Simulation summary

Calculations on Ba2 Pd3 Pt1 Sb4 in P-4m2, #115 with r2SCAN yield a width of hyperbolic range of 0.00 eV and a mean interband ε2 from 800 to 2500 nm of 28. Calculations on Al1 Sn1 Zn1 in P4/nmm, #129 with r2SCAN yield a width of hyperbolic range of 0.00 eV and a mean interband ε2 from 800 to 2500 nm of 69. Calculations on In3 Pt3 Sr1 in Pmmn, #59 with r2SCAN yield a width of hyperbolic range of 0.00 eV and a mean interband ε2 from 800 to 2500 nm of 44. Calculations on Cu2 In1 Sn1 in Pmm2, #25 with r2SCAN yield a width of hyperbolic range of 0.00 eV and a mean interband ε2 from 800 to 2500 nm of 57. Calculations on In4 Mg1 Pd5 in P4/mmm, #123 with r2SCAN yield a width of hyperbolic range of 0.00 eV and a mean interband ε2 from 800 to 2500 nm of 11. Calculations on Nb1 Ti1 Zr1 in C2/m, #12 with r2SCAN yield a width of hyperbolic range of 0.00 eV and a mean interband ε2 from 800 to 2500 nm of 63. Calculations on Pd6BiTe in P4/mmm with r2SCAN yield a width of hyperbolic range of 0.00 eV and a mean interband ε2 from 800 to 2500 nm of 35. With r2SCAN, we obtain for Ba2 In3 Ir2 in C2/m, #12 a width of hyperbolic range of 0.00 eV and a mean interband ε2 from 800 to 2500 nm of 34. Calculations on Ag8 Ca1 Cu4 in I4/mmm, #139 with r2SCAN yield a width of hyperbolic range of 0.00 eV and a mean interband ε2 from 800 to 2500 nm of 32. With r2SCAN, we obtain for RhIrZn2 in Cm a width of hyperbolic range of 0.00 eV and a mean interband ε2 from 800 to 2500 nm of 36. With r2SCAN, we obtain for Ir1 Ta8 in I4/mmm, #139 a width of hyperbolic range of 0.00 eV and a mean interband ε2 from 800 to 2500 nm of 46. With r2SCAN, we obtain for Ga1 In6 Zn1 in Amm2, #38 a width of hyperbolic range of 0.00 eV and a mean interband ε2 from 800 to 2500 nm of 56.